r2SCAN meta-GGA run on Ni₂Al₃ (P-3m1), F interstitial, most stable site, F next to 2 Al, host Ni displaced off the lattice sites finished: nearest F–Al separation = 1.79 Å, distance from F to the nearest ideal Ni lattice site (vacant) = 1.16 Å